The (11-21) surface of Ta2Cr3Si (P63/mmc) (no spin) was studied in r2SCAN, where its surface energy equals 3.41 J/m2.

Within r2SCAN+rVV10, the (101) surface plane of La16MgPd15Sb32 (lanthanum magnesium palladium antimonide) (#121) is found to have a surface energy of 1.01 J/m2.

the ordered ZnSe0.2S0.8(11-20) surface (#160) was studied in r2SCAN+rVV10, where its surface energy equals 0.64 J/m2.

the MnPS3(001) surface (#12) was studied in r2SCAN+rVV10, where its surface energy equals 0.14 J/m2.

Within r2SCAN+rVV10, the (10-12) surface of Hf2TaMn3 (P63/mmc) is found to have a surface energy of 2.60 J/m2.

Within r2SCAN+rVV10, the (100) surface plane of RbCuTe2 (rubidium copper telluride) (#14) is found to have a surface energy of 0.25 J/m2.

Within r2SCAN, the (100) surface of Ra3In2(PO4)4 (P21/c) (remark: may be polar) is found to have a surface energy of 1.28 J/m2.

The (301) surface of Cs2AsCl5 (I4mm) was studied in r2SCAN+rVV10, where its surface energy equals 0.20 J/m2.

Within r2SCAN, the ordered Nb3In0.5Al0.5(312) surface (#200) is found to have a surface energy of 2.15 J/m2.

Within r2SCAN+U, the (010) surface plane of Zn16VW7O32 (zinc vanadium tungsten oxide) (#5) is found to have a surface energy of 0.34 J/m2.

The (221) surface plane of Mo-Ir compound MoIr3 (#221) was studied in r2SCAN, where its surface energy equals 2.87 J/m2.

The (010) surface plane of CuNi7Ta16O48 (copper nickel tantalum oxide) (#2) was studied in r2SCAN+U, where its surface energy equals 1.40 J/m2.

the Th2Zn17-type Al2Fe15Sm2(10-11) surface was studied in r2SCAN, where its surface energy equals 1.82 J/m2.

the La4Sb3O4(105) surface (#139) was studied in r2SCAN+rVV10, where its surface energy equals 0.77 J/m2.

Within r2SCAN, the (001) surface plane of Sc5Si4 (scandium silicide) (#64) is found to have a surface energy of 1.40 J/m2.

The (11-20) surface plane of Nb-Ir-Al compound Nb2IrAl3 (#194) was studied in r2SCAN, where its surface energy equals 2.15 J/m2.

Within r2SCAN, the (001) surface plane of CuAlSnSe4 (copper aluminum tin selenide) (#82) (remark: may be polar) is found to have a surface energy of 0.38 J/m2.

Within r2SCAN, the (201) surface plane of Ru2IrB2 (ruthenium iridium boride) (#127) is found to have a surface energy of 2.12 J/m2.

The (10-10) surface of Zr5NiSn3 (P63/mcm) (no spin) was studied in r2SCAN, where its surface energy equals 1.39 J/m2.

The (0001) surface plane of Y-Fe compound YFe (#166) was studied in r2SCAN+rVV10, where its surface energy equals 0.71 J/m2.

The (11-26) surface plane of ZnTiF6 (zinc titanium fluoride) (#148) was studied in r2SCAN, where its surface energy equals 0.49 J/m2.

The (01-12) surface plane of CuTaF6 (copper tantalum fluoride) (#148) was studied in r2SCAN+rVV10, where its surface energy equals 0.24 J/m2.

The (0001) surface plane of La2Te (lanthanum telluride) (#166) was studied in r2SCAN+rVV10, where its surface energy equals 0.72 J/m2.

the α-As4S4(30-2) surface was studied in r2SCAN+rVV10, where its surface energy equals 0.18 J/m2.

Within r2SCAN+rVV10, the BiScB2O6(10-17) surface (#148) is found to have a surface energy of 0.89 J/m2.

the ScLu15O16Se8(010) surface (#8) was studied in r2SCAN, where its surface energy equals 1.05 J/m2.

The (101) surface plane of Zr-Pt-In compound ZrPt2In7 (#139) was studied in r2SCAN, where its surface energy equals 0.83 J/m2.

The (331) surface plane of Cu-Au compound Cu7Au (#225) was studied in r2SCAN, where its surface energy equals 1.60 J/m2.

the WC-type RuB(21-31) surface was studied in r2SCAN, where its surface energy equals 3.05 J/m2.

the RuHg7Cu16Si8Te24S8(001) surface (#8) was studied in r2SCAN+rVV10 (remark: may be polar), where its surface energy equals 0.48 J/m2.

The (0001) surface plane of Y-Mg compound Y3Mg (#194) was studied in r2SCAN, where its surface energy equals 0.95 J/m2.

The (10-11) surface plane of CaGa10O16 (calcium gallium oxide) (#160) was studied in r2SCAN, where its surface energy equals 1.13 J/m2.